Formula; Space group; System; Method; Remark; Result
NiAs-type TiSe; -; point defect Ag(Ti), 1 out of 18; DFT-r2SCAN; -; N(E) within ~0.4 eV of EF 0.736 states/eV per atom
Ti10NiSnSb4; C2; neutral Ti-on-Sb antisite, 32-atom cell; optPBE-vdW; -; N(E) within ~0.4 eV of EF 1.132 states/eV per atom
InTi₂N MAX phase; -; point defect Fe(Ti), 1 out of 16; DFT-HSE06; -; "N(E) within ~0.4 eV of EF 0.335 states/eV per atom; spin polarization near the Fermi level -0.65 %; total spin magnetic moment of the cell 2.168 Bohr magnetons; largest on-site spin moment 3.111 Bohr magnetons"
NiPd₂CoFe₄; P4/mmm, no. 123; neutral point defect Hᵢ, 32-atom supercell; optPBE-vdW; -; "N(E) within ~0.4 eV of EF 0.933 states/eV per atom; spin polarization near the Fermi level -39.73 %; total spin magnetic moment of the cell 53.23 Bohr magnetons; largest on-site spin moment 2.684 Bohr magnetons"
Ni₃RhSi₂; Pmc2₁, no. 26; -; DFT (LDA); -; N(E) within ~0.4 eV of EF 0.321 states/eV per atom
Zn₄PdPt₃Ca₂; P-4m2, no. 115; point defect Cd(Zn) (site 2 of 3), 1 out of 16; DFT-r2SCAN; -; N(E) within ~0.4 eV of EF 0.301 states/eV per atom
RhCoNi4Al6; Pmm2; Zn substituting for Ni (site 4 of 4), 1 in 8; BEEF-vdW; -; "N(E) within ~0.4 eV of EF 0.437 states/eV per atom; spin polarization near the Fermi level -3.32 %; total spin magnetic moment of the cell 1.339 Bohr magnetons; largest on-site spin moment 0.581 Bohr magnetons"
BiSn₂Ba₅; Fmmm, no. 69; -; DFT-r2SCAN; -; N(E) within ~0.4 eV of EF 0.449 states/eV per atom
L21 AlFeCo₂; -; point defect Ga(Al), 1 out of 8; DFT-r2SCAN; -; "N(E) within ~0.4 eV of EF 0.395 states/eV per atom; spin polarization near the Fermi level -7.04 %; total spin magnetic moment of the cell 40.42 Bohr magnetons; largest on-site spin moment 2.953 Bohr magnetons"
Pd5AuIn2; I4/mmm; -; DFT-PBEsol; doubtful; N(E) within ~0.4 eV of EF 0.529 states/eV per atom
RuMgSi₄; Fmmm, no. 69; neutral point defect Si(Ru), 24-atom supercell; MN12-L; -; N(E) within ~0.4 eV of EF 0.318 states/eV per atom
Ir₃Cr; P6₃/mmc, no. 194; -; DFT-PBEsol; -; "N(E) within ~0.4 eV of EF 0.842 states/eV per atom; largest on-site spin moment 0.000 Bohr magnetons"